Calculated properties

hydroxylated monoclinic HfO2(-111), with 2.3 terminal OH and 2.3 bridging OH per nm², Si atom (in C3H9Si; bonded to 3 C, and to O of the surface) of reacted SiMe3Cl (split into C3H9Si (on O) and Cl (on Hf)), coverage 0.76 per nm²; PBEsol ΔSCF on r2SCAN+rVV10 geometries (remark: not checked against measurements; other products may be lower); shift of the silicon 2p3/2 binding energy from that of silicon bonded to 3 C and one Cl in trimethylsilyl chloride vapour -0.69 eV
amorphous Al2O3 bearing 7.2 OH groups per square nanometer, Si atom (in Cl2Si; bonded to 2 Cl, and to O and Al of the surface) of reacted SiCl2 (turned into Cl2HOSi (with OH from the slab, on Al)), coverage = 0.90/nm2; HSE06 ΔSCF on r2SCAN+rVV10 geometries (remark: not checked against measurements; one small patch, and a learned potential made the glass; the surface is metastable, as it has a lower form; other products may be lower); Si 2p3/2 chemical shift referenced to the silicon atom bonded to 2 Cl in the free SiCl2 molecule -2.67 eV